Computed values

The reaction Hf-O + NH3 → Hf-NH2 + H-O of one molecule with one Hf-O bond in amorphous-phase Hf2Si2O5N2 (at one 2.02 Å bond picked for a low transition state, with the attacked Hf bonded to 6 O, and the leaving O to 2 Hf at an angle of 104° to the bond) was studied in PBE0-D3(BJ) on r2SCAN+rVV10 geometries (remark: the same calculation in r2SCAN+rVV10 missed its lab check on reaction energies; a learned potential made the glass; other bonds change too; the search is unsure in glasses with a metal; includes a lasting rearrangement of the glass), where its ΔEr with respect to the isolated gas molecule and the empty glass host (exothermic if < 0) equals -1.01 eV.
CH3OH(ads) → CH3(ads) + OH(ads) on ethylbenzene-precovered Ru(10-15) (1.8 PhEt per nm²) (1.69 nm² cell, PhEt: ethylbenzene) was studied in optB88-vdW//rev-vdW-DF2 (remark: not checked against measurements), where its reaction energy for separately adsorbed reactants and products equals -1.24 eV.